Computed values

| formula | space group | system | method | remark | result |
|---|---|---|---|---|---|
| MgHf2S4(001) | C2/m, monoclinic | 5.5 Å thin film | PBEsol | - | work function 5.30 eV |
| PdAu2In3Sn | P-1, triclinic | - | PET-OMAD-S (machine-learned potential) | - | shear modulus (Hill average) 17.94 GPa; Young's modulus (Hill average) 49.36 GPa; highest zone-centre vibration of the computed cell 177.0 cm⁻¹; Poisson's ratio (Hill average) 0.376; longitudinal speed of sound in a polycrystal 2.921 km/s; transverse speed of sound in a polycrystal 1.302 km/s |
| Pd4AuAl | C2/m | neutral H interstitial, 36-atom cell, from the pure elements | PBEsol | - | formation energy 0.03 eV |
| In6NSbP2As2 | Cm | - | PET-MAD-S 1.6 (machine-learned potential) | - | shear modulus (Hill average) 26.78 GPa; Young's modulus (Hill average) 70.14 GPa; highest zone-centre vibration of the computed cell 469.7 cm⁻¹; energy of mixing from In6NP3As2 and In6NSb3As2 in the Cm structure 17.38 meV/atom; Poisson's ratio (Hill average) 0.310; Vickers hardness (empirical estimate) 4.043 GPa |
| epsilon-CoSi | - | indium on the cobalt site (In_Co), 1/16 substitution | r2SCAN | - | substitution energy 5.03 eV |
| Ga3Bi(0001) | P63/mmc, hexagonal | 6.9 Å thin film | r2SCAN | doubtful | density of states within about 0.2 eV of the Fermi level 0.348 states/eV per atom |
| RhAgTe4 | P2/m, monoclinic | neutral tellurium vacancy (V_Te) (3-fold site), 24-atom supercell, referenced to the pure elements | PBEsol | - | formation energy 1.48 eV |
| NiSiGe | P4/mmm, tetragonal | - | r2SCAN+rVV10 | - | density of states within about 0.4 eV of the Fermi level 0.292 states/eV per atom |